When substitutional lithium on the cobalt site in cubic TiCo (Pm-3m) (1/16 substitution) is calculated with DFT (r2SCAN) (remark: doubtful: it includes the strain energy of another functional's geometry), the energy of substitution is 1.76 eV.
We ran MS0 on substitutional iron on the ruthenium site (site 1 of 2) in tetragonal Ru2PtCoAl4 (P4/mmm) (1/8 substitution) (remark: doubtful: it includes the strain energy of another functional's geometry) and found that its energy of substitution is -0.10 eV.
When substitutional gold on the copper site in cubic ZrNiCuAl (F-43m) (1/8 substitution) is calculated with DFT (r2SCAN), the energy of substitution is 0.07 eV.
We ran rVV10 on substitutional antimony on the niobium site in orthorhombic NbTe5 (Cmcm) (1/6 substitution) and found that its energy of substitution is 1.73 eV.
When Si substituting for O in rutile SnO2 (P42/mnm) (1 in 16) is calculated with r2SCAN+D3(BJ)-ATM, the energy of substitution is 6.97 eV.
We ran DFT (r2SCAN) on substitutional strontium on the calcium site in tetragonal CaPtAl (P4/nmm) (1/8 substitution) and found that its energy of substitution is 0.29 eV.
We ran DFT (r2SCAN) on substitutional chlorine on the oxygen site in cubic Ba2RuInO6 (Fm-3m) (1/18 substitution) (remark: not the ground state) and found that its energy of substitution is 2.31 eV.
When substitutional hydrogen on the oxygen site in zircon-type LuVO4 (I41/amd) (1/24 substitution) is calculated with hybrid DFT (HSE06), the energy of substitution is 4.14 eV.
When substitutional scandium on the yttrium site in y-Y2Si2O7 (1/8 substitution) is calculated with PET-OMat-S (machine-learned potential), the energy of substitution is 0.92 eV.
When W substituting for Ag in delafossite AgInO2 (R-3m) (1 in 7) is calculated with DFT (r2SCAN) (remark: doubtful: the run may have ended in a false, metastable or unconverged electronic or spin state), the energy of substitution is 2.40 eV.
When substitutional lithium on the sodium site (site 2 of 2) in rhombohedral KNa2BiBr6 (R3) (1/6 substitution) is calculated with PBEsol+D3 (remark: doubtful: it includes the strain energy of another functional's geometry), the energy of substitution is 0.10 eV.
We ran DFT (r2SCAN) on substitutional sulfur on the bromine site in cubic Cs4Cl3Br (Pm-3m) (1/4 substitution) and found that its energy of substitution is 3.32 eV.